Simulation summary

Li₄MgSeO₆ [C2, no. 5] by DFT-r2SCAN => mean Li Bader volume 2.9 Å^3, mean Mg Bader volume 4.4 Å^3, mean Se Bader volume 6.3 Å^3, mean O Bader volume 13.5 Å^3
Ni₄Ge₃As₉ [Cm, no. 8] by DFT-r2SCAN => mean Ni Bader volume 12.3 Å^3, mean Ge Bader volume 18.5 Å^3, mean As Bader volume 19.9 Å^3
Cs2RbSiF7 [Cmmm] by DFT-r2SCAN => mean Cs Bader volume 33.5 Å^3, mean Rb Bader volume 26.1 Å^3, mean Si Bader volume 2.3 Å^3, mean F Bader volume 15.0 Å^3
Ca3PbH2 [Cmcm] by DFT-r2SCAN => mean Ca Bader volume 15.8 Å^3, mean Pb Bader volume 63.1 Å^3, mean H Bader volume 11.6 Å^3
TlInS [P2₁/m, no. 11] by r2SCAN+rVV10 => mean Tl Bader volume 31.9 Å^3, mean In Bader volume 24.0 Å^3, mean S Bader volume 27.3 Å^3
TlLaO [P4/nmm, no. 129] by DFT-r2SCAN => mean Tl Bader volume 36.4 Å^3, mean La Bader volume 21.5 Å^3, mean O Bader volume 14.0 Å^3
HfMn₅Al₇ [Imm2, no. 44] by DFT-r2SCAN => mean Hf Bader volume 15.9 Å^3, mean Mn Bader volume 17.1 Å^3, mean Al Bader volume 12.7 Å^3
ScW₄O₁₂ [C2/m, no. 12] by r2SCAN+U => mean Sc Bader volume 8.6 Å^3, mean W Bader volume 9.5 Å^3, mean O Bader volume 13.5 Å^3
EuFe₂P₂ [I4/mmm, no. 139] by DFT-r2SCAN => mean Eu Bader volume 18.9 Å^3, mean Fe Bader volume 11.5 Å^3, mean P Bader volume 20.5 Å^3
Pd₁₅GaBi₄ [P4/mmm, no. 123] by DFT-r2SCAN => mean Pd Bader volume 16.5 Å^3, mean Ga Bader volume 12.4 Å^3, mean Bi Bader volume 18.7 Å^3
Ba₂Cu₆P₃ [P6̄2m, no. 189] by DFT-r2SCAN => mean Ba Bader volume 27.3 Å^3, mean Cu Bader volume 14.8 Å^3, mean P Bader volume 25.5 Å^3
C₁₄H₁₃ClCuN₂O₆ [P1̄, no. 2] by r2SCAN+rVV10 => mean N Bader volume 12.3 Å^3, mean H Bader volume 4.9 Å^3, mean Cu Bader volume 11.5 Å^3, mean C Bader volume 8.8 Å^3, mean O Bader volume 16.1 Å^3, mean Cl Bader volume 32.3 Å^3
SrFeCoSi₂ [I4̄m2, no. 119] by DFT-r2SCAN => mean Sr Bader volume 17.5 Å^3, mean Fe Bader volume 14.5 Å^3, mean Co Bader volume 15.0 Å^3, mean Si Bader volume 19.0 Å^3
BaPt2SnBi [P21/m] by r2SCAN+rVV10 => mean Ba Bader volume 25.7 Å^3, mean Pt Bader volume 26.1 Å^3, mean Sn Bader volume 21.4 Å^3, mean Bi Bader volume 25.2 Å^3
Sr₂Bi₂O₅ [Ima2, no. 46] by DFT-r2SCAN => mean Sr Bader volume 17.8 Å^3, mean Bi Bader volume 20.9 Å^3, mean O Bader volume 16.7 Å^3
TaNi₁₄Si [P4/mmm, no. 123] by DFT-r2SCAN => mean Ta Bader volume 12.0 Å^3, mean Ni Bader volume 10.8 Å^3, mean Si Bader volume 11.2 Å^3